First-principles data

[DD-RSH-CAM] HfZrO₄ in Cmmm, point defect Wᵢ (remark: a lower state may be missing; spin-orbit coupling matters here, and is left out; less sure for a partly filled d or f shell; the carriers may be the host's own; a charge may not be stable; this method missed its lab check): (-4/-2) CTL below the CBM = 0.71 eV